Calculated properties

According to r2SCAN+D3(BJ), tetragonal C2N2Zn [I-42d] (under 12 GPa) has a computed minimum direct band gap of 4.722 eV.
When CoSi2 (Fm-3m) is measured, the formation enthalpy is -102.9 kJ/mol, or -0.3555 eV/atom. At the OFR2 level, CoSi2 [P6/mmm] shows an E_f of 0.41 eV/atom.
According to PET-OMAD-S (machine-learned potential), tetragonal barium calcium nitride Ba2CaN2 [I4/mmm] has a C11 of 62.86 GPa, a C12 of 20.19 GPa, a C13 of 41.31 GPa, a C33 of 85.82 GPa and a C44 of -9.88 GPa.
At the PET-OMat-S (machine-learned potential) level, tetragonal Sc-Zr-Tl compound ScZr4Tl5 [P4/mmm] (remark: without LO-TO splitting) shows a highest phonon wavenumber at q = 0 (without LO–TO splitting) of 169 cm-1.
At the DFT (PBEsol) level, trigonal molybdenum ruthenium iridium oxide MoRuIrO6 [P3m1] ((0001) biaxial strain, ε = -2.4%) shows a volume per atom of 9.4 Å³ per atom.
According to mBEEF, tetragonal cerium iron ruthenium silicide Ce2FeRuSi2 [P-4m2] (remark: doubtful) has a density of states within about 0.2 eV of the Fermi energy of 1.176 states/eV per atom, a spin polarisation in the vicinity of the Fermi level of 42.59 % and a highest spin magnetic moment among all atomic sites of 0.872 Bohr magnetons.
At the AM05 level, cubic Hf-Mn-Co-Rh compound HfMnCoRh [F-43m] (+1% [001] uniaxial strain) shows a density of states within about 0.2 eV of the Fermi energy of 0.530 states/eV per atom, an average Fermi velocity of 3.119 10⁵ m/s, a spin polarisation in the vicinity of the Fermi level of 9.51 % and a highest spin magnetic moment among all atomic sites of 3.678 Bohr magnetons.
At the PBEsol+DMFT level, Fe5Ni6Al [Immm] shows a maximum long-time d-shell magnetic moment in the paramagnetic phase of 2.153 Bohr magnetons and a largest instantaneous d-electron local moment of 2.538 Bohr magnetons.
According to DFT (PBEsol), Sn2GeSi5 [Ima2] has a shear modulus (VRH average) of 43.71 GPa, an aggregate Young's modulus Y (VRH) of 109.0 GPa, a highest zone-center phonon frequency of the computed cell of 434.5 cm-1, an energy relative to the Amm2 ordering of 7.740 meV/atom, a Poisson's ratio (Voigt–Reuss–Hill average) of 0.246 and an empirically estimated Vickers hardness of 6.600 GPa.
At the SCAN level, trigonal Al2O6Te [P-31m] ((11-20) biaxial strain, ε = +3%) (remark: doubtful) shows a m_h* (harmonic average over directions) of 0.913 m_e.
In experiments on Kr (solid, Fm-3m) at ambient pressure, the refractive index is 1.367 (at 589 nm, 67 K). At the HISS level, Kr [Fm-3m] (at 6 GPa) shows a strong-absorption onset (α = 10 μm⁻¹) of 10.48 eV, a 589 nm reflectivity of 5.279 %, a RI at 589 nm of 1.597, a k at 589 nm of 0.000, a RI at 193 nm of 1.702 and a k at 193 nm of 0.000.
At the DFT (PBEsol) level, trigonal potassium osmium aluminum hydride KOsAlH6 [P312] shows an electron effective mass of 0.89 m_e.
According to EAM (force field), tetragonal Co-Cu-Ni compound Co3CuNi4 [P4/mmm] has a volume per atom of 11.1 Å³ per atom.
At the r2SCAN meta-GGA level, orthorhombic Ta-V-Al compound TaVAl6 [Cmmm] ((010)-plane biaxial strain: +2%, cell clamped out of plane) shows a mean nearest-neighbour (NN) spacing of 2.670 Å, a min. V–1NN distance of 2.628 Å and a maximum distance from V to its first-shell neighbors of 2.870 Å.
At the r2SCAN meta-GGA level, tetragonal strontium palladium arsenide Sr2Pd4As3 [I-4m2] ((001) biaxial strain, ε = -1%) shows a volume per atom of 20.6 Å³ per atom.
According to vdW-DF-C09, hexagonal Sr-Cu-Ga compound SrCuGa [P63/mmc] (remark: without LO-TO splitting) has a highest phonon wavenumber at q = 0 (without LO–TO splitting) of 188 cm-1.
At the rVV10 level, monoclinic C6Cl2N2S4 [P21/c] (under 6 GPa) (remark: without LO-TO splitting) shows a highest phonon wavenumber at q = 0 (without LO–TO splitting) of 1541 cm-1.
According to DFT (PBEsol), tetragonal yttrium cobalt phosphide Y2Co5P2 [P4/mmm] has a C33 of 218.2 GPa, a C44 of 96.06 GPa, a highest spin magnetic moment among all atomic sites of 0.471 Bohr magnetons, a Poisson's ratio (Voigt–Reuss–Hill average) of 0.251, a longitudinal acoustic velocity (polycrystalline average) of 5.963 km s⁻¹ and a polycrystalline shear wave velocity of 3.437 km s⁻¹.
At the rSCAN level, cubic Li-Nb-Rh-Ga compound LiNbRhGa [F-43m] shows a m_h* (harmonic average over directions) of 0.275 m_e.
Experimentally, unstrained Mn4N (Pm-3m) has a saturation moment per atom of 0.234 μB (4.2 K, ferromagnetic component, neutron diffraction). At the DFT (PBEsol) level, cubic Mn4N (tetramanganese nitride) [Pm-3m] ((110) biaxial strain, ε = +1.5%) (remark: doubtful: the run may have ended in a false, metastable or unconverged electronic or spin state) shows a net magnetization of 0.29 μB/atom.
At the HSE06 hybrid DFT level, tetragonal gallium aluminum antimonide Ga5Al2Sb7 [I-4m2] (+2.4% strain along [001], no Poisson relaxation) shows a computed band gap E_g of 0.90 eV.
At the HSE06 hybrid DFT level, orthorhombic Mo-Ir-Ag-Pt compound Mo2IrAg2Pt3 [Pmm2] (-3% [001] uniaxial strain) shows a volume per atom of 15.1 Å³ per atom.
At the HSE12+SOC level, tetragonal titanium nickel silicide Ti2NiSi2 [P4/mbm] (at the lattice parameters of Ti2IrSi2) shows a computed band gap E_g of 0.00 eV.
At the Stillinger-Weber (force field) level, hexagonal Hg3S2Se [P63mc] ((0001) biaxial strain, ε = +3%) shows an E(ε) − E(0) of 14.53 meV/atom and a half-trace of the in-plane stress tensor (compression negative) of 2.910 GPa.
According to r2SCAN+D3(BJ), monoclinic HI3 [P21/m] (under 6 GPa) (remark: doubtful: the gap is so narrow that the bands may be crossed or inverted) has a computed minimum direct band gap of 0.182 eV.
According to OFR2, cubic magnesium nickel oxide MgNi3O4 [Pm-3n] has a density of states within about 0.4 eV of the Fermi energy of 0.286 states/eV per atom.
According to DFT-LDA, rhombohedral Fe-Co-Ga compound Fe2Co2Ga [R-3m] (remark: without LO-TO splitting) has a highest phonon wavenumber at q = 0 (without LO–TO splitting) of 290 cm-1.
At the HISS+SOC level, monoclinic C4H4N6S5 [P21/c] shows a computed minimum direct band gap of 2.201 eV and a m_h* (harmonic average over directions) of 2.389 m_e.
According to r2SCAN+rVV10, monoclinic C8H32B6CrO2 [P21/c] (under 6 GPa) (remark: not the ground state; doubtful: the run may have ended in a false, metastable or unconverged electronic or spin state) has a m_h* (harmonic average over directions) of 7.112 m_e and a highest spin magnetic moment among all atomic sites of 1.583 Bohr magnetons.
According to DFT (PBEsol), orthorhombic hafnium tantalum silicide Hf3Ta3Si4 [Amm2] (+1% [100] uniaxial strain) has a volume per atom of 16.6 Å³ per atom.
At the HISS level, monoclinic ordered SrNiSn0.5Si1.5 [Cm] (-0.75% [100] uniaxial strain) shows a volume per atom of 19.3 Å³ per atom.
At the PET-OMAD-S (machine-learned potential) level, trigonal ordered In0.25Ga0.75As0.75Sb0.25 [P3m1] shows a volume per atom of 25.5 Å³ per atom.